Simulation summary

crystal, case, method, remark, sum of the two in-plane components of the infrared intensity per cell [km/mol]
α-cristobalite SiO2(101) with a single-silanol density of 4.9 nm⁻², "band of the antisymmetric C-H stretch of CH3 bonded to O (2 modes per cell) at the reacting site after the step O-H* + SiMe3(OMe) → O-SiMe2(OMe)* + CH4, A_cell = 1.6 nm²", PBEsol, "not checked against measurements; the product may have lower forms; rough, from few k-points", 21